## VSnS4 (P2/m), ultrathin sheet, 2 layers
PBE+D3(BJ) results
density of states within about 0.2 eV of the Fermi level: 0.375 states/eV per atom
spin polarisation near the Fermi level: 70.82 %
largest spin moment on one atom: 0.830 μB